Formula	Space group	System	Method	Remark	Result
RbCsMgBrCl<sub>3</sub>	I4mm	(001) biaxial strain, ε = +2%	LAK	-	volume 31.9 Å³/atom
Y<sub>2</sub>Sc<sub>2</sub>AlN<sub>5</sub>	R3m	-	PET-OMat-S (machine-learned potential)	-	E<sub>f</sub> -1.63 eV per atom
PbBi2TiO6	R3	-	r2SCAN+rVV10	-	volume 14.7 Å³/atom
RaSrSTe	R3m	[0001] axis strained uniaxially by +1%	GGA-PBEsol	-	volume 35.4 Å³/atom
YRhAuAg	Pmmm	-	GGA-PBEsol	without LO-TO splitting	highest Γ-point phonon frequency 195 cm^-1
orthorhombic caesium lead bromide	-	+2.4% strain along [100], no Poisson relaxation	r²SCAN	-	lowest zone-center optical phonon frequency (negative if imaginary) 18.14 cm^-1; one-third of the trace of the high-frequency dielectric tensor 3.560; static refractive index n(0) averaged over directions 1.887
Ca2Si3O8	C2/m	-	SevenNet-0 (machine-learned potential)	-	volume 10.7 Å³/atom
Cd<sub>2</sub>HgZnTe<sub>4</sub>	Pmm2	-	HSE	-	E<sub>f</sub> -0.51 eV per atom